Calculated properties

| Compound | Symmetry | System | Functional | d_min(As–W), q = 0 [Å] | Distance of the As atom from the lattice site, charge 0 [Å] |
|---|---|---|---|---|---|
| 2H-WSe2 | P6_3/mmc, hexagonal | As dopant on a Se site (AsSe) | DD-RSH-CAM | 2.52 | 0.05 |